Q: What does DFT (PBEsol) give for the (001) surface of NiSi (Pmmn) (4.7 Å film)?
A: The vacuum work function is 4.45 eV.
In experiments on NiSi (Pnma), the work function is 4.84 eV.

Task: estimate the DFT (PBEsol) result for Al4Ga(001) surface (C2/m, #12) (12.1 Å thick film).
Answer: vacuum work function 4.13 eV